β-Si3N4(0001) surface with NH2 and NH densities of 6.0 and 6.0 nm⁻², then with 1.3 nm⁻² of HF added, recoil ejection of NH3 from the surface, 0 K, 1.50 nm² cell, one trajectory, 0.4487 eV kick of NH3 as one unit along the outward surface normal, not covalently bound, N 0.64 Å beneath the topmost atom by r2SCAN molecular dynamics (remark: may be off, as the trajectory didn't conserve energy well) => highest force resisting detachment of NH3 from the surface 0.23 eV/Å, NH3 height relative to its initial position at maximum force 0.59 Å, NH3 desorption angle, measured from the normal as it comes clear 13 degrees, E_trans,∥(NH3) on clearing the surface 0.01 eV, KE_rot + KE_vib of NH3 as it clears the surface 0.01 eV, instantaneous kinetic energy of the substrate atoms as the NH3 breaks clear 0.00 eV